DFT results

- Cr2Sc2Ba3As2O5 [I4/mmm]: r2SCAN calculated density 5.52 g/cm3, energy above the convex hull of competing phases -21 meV atom⁻¹, cohesive energy 5.43 eV per atom, DOS at the Fermi level 0.32 per eV per atom
- cesium sodium molybdenum fluoride Cs2NaMoF6 [Fm-3m], gap: HSE06, wavelength: 589, thickness: 500: r2SCAN with independent particles and HSE06's gap high-frequency dielectric constant ε_∞ in the independent-particle approximation 2.41